Crystal	Space group	System	Functional	Average volume per atom [Å3/atom]
tantalum niobium nitride TaNbN	P4/nmm, No. 129	-0.8% uniaxial strain along [110]	SevenNet-0 (machine-learned potential)	13.4